First-principles data

Compound  Space group  System  Theory  Remark  Result
α-cristobalite SiO2(101) with a single-silanol density of 4.9 nm⁻²  -  band of the bend of OH bonded to Si (the 2nd highest in wavenumber of 3 such; 2 modes per cell) at the reacting site after the step Si-O-H* + HfCl4 → Si-O-HfCl3* + HCl (earlier: SiCl4 binds at O-H and loses Cl as HCl, then H2O replaces the grafted group's Cl with OH, releasing HCl (three times)), in-plane cell area of 1.6 nm²  r²SCAN+rVV10  the product may have lower forms  fraction of the band's vibrational character from the assigned motion 68 %
monoclinic HfO2  P21/c  Lu on Hf's site, charge 0, spin 1/2, about C1 symmetry, nucleus: O with 2 Hf at 2.01 to 2.03 Å and 1 Lu at 2.24 Å, 2.85 Å from the atom with the most spin  r²SCAN on HSE06 geometries  a lower, rearranged state exists  ¹⁷O C_Q 1.29 MHz; Voronoi spin population of the atom 0.043 electrons